Task: estimate the HSE06 hybrid DFT result for a 2D form of Mo2S5SeTi (remark: doubtful).
Answer: EA 5.79 eV

Task: estimate the GGA-PBEsol result for a (100) slab of AuI2Rb3 (I4/mmm, No. 139) (7.6 Å thin film).
Answer: EA 2.09 eV

Task: estimate the HSEsol result for the (001) surface of BeP2 (P41212) (17.0 Å film).
Answer: EA 3.91 eV

Q: What does WC give for a (11-20) slab of KSe2V (P63/mmc, No. 194) (5.2 Å thin film) (remark: doubtful: the cells may differ in a second way, such as a distortion that only some of them made, so their differences needn't come from the stated change)?
A: The EA is 3.41 eV.

Q: What does HSE06 hybrid DFT give for a film with its surfaces parallel to the (11-20) planes of BeP2Rb4 (~9 Å thick, indexed on the ordered crystal's axes, outermost Be replaced by Mg)?
A: The EA is 2.13 eV.

Q: What does HSE06 hybrid DFT give for a (111) slab of ceria (CeO2) (12.5 Å thin film)?
A: The EA is 3.66 eV.
Experiment gives CeO2 (Fm-3m) an electron affinity of 4 eV (from conduction band minimum versus vacuum).

Q: What does r2SCAN meta-GGA give for the (100) surface of YSc2N3 (P4/nmm) (9.8 Å film)?
A: The EA is 2.32 eV.

Task: estimate the HSE06 hybrid DFT result for a (110) film of Cs2NaTiCl6 (about 11 Å thick, with F for the outermost Cl).
Answer: EA 3.30 eV

Task: estimate the GGA-PBEsol result for a film with its surfaces parallel to the (001) planes of HfO4Sn (film thickness ~10 Å, plane indexed on the ordered lattice).
Answer: EA 4.45 eV

Task: estimate the r2SCAN meta-GGA result for the (010) surface of MnGa2O4 (C2/m) (6.0 Å film) (remark: not the ground state).
Answer: EA 3.63 eV

Q: What does r2SCAN meta-GGA give for a P substitutional on Sb in a sheet of BiSbSeTe2 (1 out of 7) (remark: doubtful)?
A: The EA is 4.41 eV.

Task: estimate the r2SCAN meta-GGA result for a (11-20) slab of AuC2Li (P-6m2, No. 187) (16.9 Å thin film).
Answer: EA 4.80 eV

Task: estimate the HSE06 hybrid DFT result for a 2D form of ordered GaTe0.5S0.5.
Answer: EA 3.91 eV

Q: What does DFT-LDA give for a 2D form of ClHgTe (P-1, No. 2) (4-layer-thick film)?
A: The EA is 4.88 eV.

Q: What does HLE16 give for the (100) surface of Ag2SiSe3 (Cmc21) (18.0 Å film)?
A: The EA is 5.21 eV.

Task: estimate the HISS result for a 2D form of ordered Hf0.25Zr0.25Ti0.5S2 (C2/m, No. 12) (1-layer).
Answer: EA 5.44 eV

Q: What does HSE03 give for a (100) slab of BaNb2O8Sn (C2/m, No. 12) (4.5 Å thin film)?
A: The EA is 3.79 eV.

Q: What does r2SCAN meta-GGA give for a (100) slab of BiCl6CuTl (C2, No. 5) (3.5 Å thin film)?
A: The EA is 5.69 eV.

Q: What does GGA-PBEsol give for a (11-20) slab of ordered MgSe0.5Te0.5 (P3m1, No. 156) (13.2 Å thin film)?
A: The EA is 3.57 eV.

Q: What does HSE06 hybrid DFT give for a film with its surfaces parallel to the (110) planes of K2NiO2 (approximately 11 Å thick, with Fe on the outermost Ni sites)?
A: The EA is 1.64 eV.

Task: estimate the r2SCAN meta-GGA result for a (010) slab of Ag2RaS4Sn (I222, No. 23) (7.2 Å thin film).
Answer: EA 3.81 eV

Task: estimate the HSE06 hybrid DFT result for the (110) surface of cotunnite (PbCl2) (Pnma) (5.4 Å film).
Answer: EA 2.76 eV

Q: What does r2SCAN+D3(BJ)-ATM give for a (110) slab of lithium gallate (I-42d, No. 122) (6.3 Å thin film)?
A: The EA is 3.26 eV.

Q: What does GGA-PBEsol give for a 2D form of Hf2S2Se4Zr?
A: The EA is 5.15 eV.